Computed values

| Compound | Space group | Case | Method | Remark | Highest transition-state energy, with the substitutional dopant as the zero of energy [eV] |
|---|---|---|---|---|---|
| cubic Ta | Im$\bar{3}$m | migration of the ruthenium interstitial | PBEsol on r²SCAN geometries | the same calculation in r2SCAN missed its lab check; a lower path may be missing | 4.74 |